Simulation summary

1. gas-phase oxygen atom transfer reaction CrO2Cl2 + CO → CrOCl2 + CO2: PW6B95-D3(BJ)//ωB97X-D3(BJ) (remark: the same calculation in ωB97M-V missed its lab check on transition metals' reaction enthalpies) reaction enthalpy at 298 K -221.5 kJ/mol
2. clean β-Si3N4(0001) slab, surface Si atom (bonded to 3 N, and to O of the adsorbate; 0.2 Å below the adsorbate-free surface's top heavy atom; one of 2 alike) beside reacted acetylacetone (enol) (split into C5H7O2 (on N and Si) and H (on N)), adsorption density 0.67 nm⁻²: PBEsol ΔSCF on r2SCAN+rVV10 geometries (remark: its lab check passed, but had no case like this; the surface is metastable, as it has a lower form; other products may be lower) core-level Si 2p3/2 binding energy (from the vacuum level of the adsorbate-free surface, calibrated to one measured line) 107.39 eV, core-level Si 2p3/2 binding-energy shift (relative to the substrate's own line) 0.67 eV
3. AlN (P6_3mc), 1/3[1-100](0001) slip, glide set, n = 10×10²⁰ cm⁻³: LDA on r2SCAN geometries (remark: not checked against measurements) unstable stacking fault energy (relaxed only along the normal) 2261 mJ/m², fault energy after the whole slip (relaxed only along the normal) -67.1 mJ/m²
4. gas-phase ion-pair formation e⁻ + MoCl(OEt) → MoCl⁻ + OEt⁺ (rearranged) + e⁻: B2GP-PLYP-D3(BJ)//ωB97X-D3(BJ) (remark: not checked against measurements; a ground state's spin is unsure) thermochemical threshold energy at 0 K 8.90 eV
5. a-SiO2 (4.1 OH/nm²), reaction O-[C4H12NSi]* + HfCp(NMe2)3 → O-Hf(C5H5)(NMe2)2* + [C4H12NSi]NMe2 (HfCp(NMe2)3 = (cyclopentadienyl)tris(dimethylamido)hafnium) at a full inhibitor layer of bis(dimethylamino)dimethylsilane (bound by SiMe2(NMe2)2 + H* → SiC4H12N* + C2H7N; 2.1 per nm²), lateral cell area: 1.45 nm²: ωB97M-V//r2SCAN+rVV10 (remark: not checked against measurements; an unconfirmed saddle; one patch of a glass that a learned potential made; the slab has a lower form) transition-state energy (relative to the separated reactants) 1.32 eV, activation barrier (from the adsorbed state) 2.25 eV
6. coherently strained V on Co(0001): rev-vdW-DF2 (remark: the same calculation in r2SCAN+rVV10 missed its lab check on wetting; a layer relaxed to another structure in this method) energy per atom to bury the first monolayer under the substrate's top layer -0.34 eV
7. wurtzite-phase GaN (0001) layer between two grounded N-terminated ZrN (111) contacts, film: 8 cation layers, single domain, electrodes: cubic (B1) ZrN strained to film, interfaces: abrupt: r2SCAN+rVV10 (remark: not checked against measurements; carriers spilled into the film in r2SCAN+rVV10, so barriers and fields reflect a pinned band edge, not the interface) out-of-plane zero-field polarization of the structure in the film's middle (counted from the layered hexagonal structure) 136.4 μC/cm², electric displacement field in the film's middle 139.7 μC/cm²
8. amorphous InGaZnO4, O atom (of a hydroxyl; neighbours Ga at 1.88 Å (which has 4 O), Zn at 2.09 Å (5 O), Zn at 2.25 Å (5 O); H at 0.974 Å; 0.97 Å from the defect) at interstitial H (charge +1; as a hydroxyl; nearest metals Ga at 2.4 Å, Zn at 2.5 Å, Zn at 2.7 Å, Zn at 2.8 Å and Ga at 3.0 Å): LAK with a full core hole on r2SCAN geometries (remark: such values missed their lab check; a learned potential made the glass) shift of the onset of the O K-edge absorption (relative to the same atom without the defect) 2.45 eV, shift of the centroid of the O K-edge absorption (relative to the same atom without the defect) 0.68 eV
9. rutile SnO2 (P4_2/mnm), missing Sn atom (VSn), charge -1, spin 1/2, about C1 symmetry, nucleus: O with 1 O at 1.31 Å and 2 Sn at 2.25 to 2.26 Å, 1.31 Å from the atom with the most spin: HSE06 (remark: the state is in doubt) isotropic ¹⁷O hyperfine coupling a -39.8 MHz, axial ¹⁷O hyperfine coupling b (A∥ = a + 2b) -61.7 MHz, quadrupole coupling eQVzz/h of ¹⁷O -13.7 MHz, field-gradient asymmetry η 0.40, net spin on the atom (in its Voronoi cell) 0.342 electrons, net s spin on the atom (in its PAW sphere) 0.007 electrons
10. Ge(100)-(2×1):H with one H per dimer atom, SiH4 adsorbed, lateral cell area: 1.28 nm²: transition-state theory on ωB97M-V//r2SCAN+rVV10 (remark: not checked against measurements) Arrhenius activation energy of molecular desorption (250 °C) 0.17 eV, log10 of the rate constant of molecular desorption in s⁻¹ (150 °C) 11.7, log10 of the rate constant of molecular desorption in s⁻¹ (250 °C) 12.1, log10 of the rate constant of molecular desorption in s⁻¹ (350 °C) 12.4, log10 of the rate constant of molecular desorption in s⁻¹ (450 °C) 12.5
11. reaction Cu(acac)2* → Cu(acac)* + acac* on Al-terminated θ-CuAl2(001) precovered with 2.7 C2H5 per nm², 1.83 nm² cell, acac: acetylacetonate: harmonic transition-state theory on RPBE//rev-vdW-DF2 (remark: the surface itself rearranges; a bond is so stretched that an adsorbate may be little more than its pieces; it may split as it lands; the saddle has no imaginary mode on a rigid slab; may be too fast, as any rise to the separated fragments isn't counted) log10 of the forward rate constant in s⁻¹ (200 °C) 11.0, log10 of the forward rate constant in s⁻¹ (300 °C) 11.2, log10 of the forward rate constant in s⁻¹ (400 °C) 11.3
12. hydroxylated wurtzite ZnO(0001), with 5.6 bridging OH per nm², reaction O-H* + SnI4 → O-SnI3* + HI (first ligand exchange), 1.08 nm² cell: HSE06-D3(BJ)//r2SCAN+rVV10 (remark: r2SCAN+rVV10 missed its lab check on barriers; the polar slab has an unscreened field) activation barrier (from an intermediate) 2.55 eV, transition-state energy (relative to the separated reactants) -1.40 eV, reverse barrier (from an intermediate) 1.03 eV, overall barrier (largest rise from any state to a later one, desorption included) 2.63 eV